Simulation summary

Formula & Space group & Case & Method & Remark & Surface energy referenced to the bulk and molecular H₂ [J/m^2] \\
\hline
SiGe (001) & Pnma & 3.4 Å film, hydrogen-capped & rev-vdW-DF2 & doubtful: it includes the strain energy of another functional's geometry & 0.306 \\